First-principles data

Calculations on InSb-IV [#63] with HSE06 yield a near-Fermi-level density of states (DOS, window half-width ≈ 0.4 eV) of 0.285 states/eV per atom.